With LDA, we obtain for tetragonal (P42/nmc) ZrO2 with Nb on 12.5% of the cation sites and N on 6.25% of the anion sites (stress-free, one quasi-random Zr28Nb4O60N4 cell) (remark: the same calculation in r2SCAN+rVV10 missed its lab check) a mean static permittivity (at fixed strain) of 45.8, a lowest principal static permittivity (at fixed strain) of 21.3, a middle principal static permittivity (at fixed strain) of 54.4 and a highest principal static permittivity (at fixed strain) of 61.7. With r²SCAN + Boltzmann transport, we obtain for tetragonal Ni2ScSi2 in I4/mmm (remark: this method missed its lab check) a phonon-limited resistivity at 373 K (along a) of 27.0 μΩ cm, a phonon-limited resistivity at 373 K (along c) of 14.1 μΩ cm and a phonon-limited resistivity at 373 K (averaged over directions) of 20.7 μΩ cm. Calculations on Ru adatom on free-standing 1L 1H-MoTe2 with one top-face Te atom exchanged for O with HSE06+rVV10 on r²SCAN+rVV10 geometries (remark: not checked against measurements; assumes that the spin changes freely) yield a barrier to pass through the sheet from its deepest site of 2.02 eV. With r²SCAN + harmonic transition-state theory, we obtain for a Si dangling bond (backed by two Si and one Ge) near the interface of HfO2/SiO2 on Si0.5Ge0.5(001) strained to Si (0.6 Å into the Si0.5Ge0.5 from interface 4, the lower (001) face of Si0.5Ge0.5 against SiO2, total charge 0, reaction: Si• + H2 → Si-H + H) (remark: one path at one site in one model; the released atom ends up bonded, not free; only H's modes are counted; no tunnelling; the same calculation in HSE06 missed its lab check) a kinetic isotope effect on the forward rate, hydrogen over deuterium (at 125 °C) of 4.8 and a kinetic isotope effect on the forward rate, hydrogen over deuterium (at 400 °C) of 2.8. With PBEsol ΔSCF on r²SCAN+rVV10 geometries, we obtain for an F atom (bonded to Si, and to Hf of the surface; one of 2 alike) of intact adsorbed SiF4 on hydroxylated m-HfO2(-111) with terminal and bridging OH coverages of 2.3 and 2.3 nm⁻² (areal coverage of 0.76 per square nanometer) (remark: not checked against measurements) a core-level F 1s binding-energy shift (relative to F bonded to Si in gaseous SiF4) of -3.84 eV. Calculations on Mo(111) slab with an Al(CH3) adsorbate layer (1.2 nm² surface supercell) with r²SCAN+rVV10//rev-vdW-DF2 (remark: not checked against measurements) yield a mean formation energy per adsorbate (10.0 per nm², against Al(s), CH4(g) and H2(g)) of -0.82 eV and a mean formation energy per adsorbate (10.8 per nm², against Al(s), CH4(g) and H2(g)) of -0.69 eV. With transition-state theory on r²SCAN+rVV10, we obtain for the reaction [C2H3O2]* + Ru(EtCp)2 → EtCp* + [C2H3O2]Ru(EtCp) (Ru(EtCp)2 = bis(ethylcyclopentadienyl)ruthenium) at a full inhibitor layer of acetic acid (bound by AcOH + OH* → C2H3O2* + H2O; 3.4 per nm²), less one molecule per cell, on a-SiO2 with a surface OH coverage of 4.1 per nm² (lateral cell area 1.45 nm², under 10 Pa of gas) (remark: not checked against measurements; from a constrained structure, not a true saddle; one patch of a glass that a learned potential made; the slab has a lower form; with estimated vibrations) a log10 of the prefactor of the reaction from the adsorbed state in s⁻¹ (250 °C) of 11.1 and a log10 of the rate constant of the reaction from the adsorbed state in s⁻¹ (250 °C) of -17.6. Calculations on Ru(cyclo[C(CHCH3)CHCHCHCH]) adsorbed on Al-terminated RuAl(100) precovered with 7.4 Al per nm² (1.07 nm² surface supercell) with rev-vdW-DF2 yield a net Bader charge on the adsorbate of -3.12 e, a work function change on adsorption of -0.49 eV and a highest harmonic wavenumber of the adsorbate of 3154 cm-1.